First-principles data

crystal & symmetry & method & remark & result \\
\hline
Cd(0001)/scheelite-structured CaWO4(001) interface & - & r²SCAN+rVV10 & this method failed a lab check: a work of adhesion's change between two substrates & work of separation 0.370 J/m^2; work of adhesion Wad (at most 2γ_metal) 0.373 J/m^2; θc 101 deg \\
Al2Si8C9O & Pmc2_1 & r²SCAN+rVV10 & - & compression modulus 216 GPa \\
bilayer with Mo0.25W0.75S2 on top of MoS2 & - & r²SCAN+rVV10 with HSE06 band edges & this method failed a lab check: barrier for holes & barrier height for holes going from MoS2 to Mo0.25W0.75S2 -0.285 eV \\
In2O3(110) with a V3Sn(110) overlayer & - & r²SCAN+rVV10 with HSE06 band edges & this method failed a lab check: a barrier's change between two metals on one substrate & n-SBH -0.586 eV; p-SBH 3.19 eV \\